Crystal; Symmetry; Case; Method; Calculated energy band gap [eV]
Ba4TeI4; C2/m; (110) surface plane, 9.2 Å film; HISS+SOC; 0.23